1. Ag2CuTaTe4 [P-42m], interstitial H: the study of a defect (r2SCAN, against HSE06's band edges) ΔE_f of the defect at midgap under optimal growth conditions for its formation 1.84 eV
2. Ac2SiO4Te [Pbcm], (010) surface: r2SCAN+rVV10 IE (semilocal DFT) 5.05 eV, electron affinity at the semilocal level 1.97 eV
3. AgHF2 [Pa-3]: r2SCAN ρ 4.79 g/cm3, formation energy with respect to competing phases 35 meV/atom, atomisation energy per atom 3.13 eV per atom
4. tetragonal Ti3Mo2Tc2(105) slab [I4/mmm]: r2SCAN electron work function 4.16 eV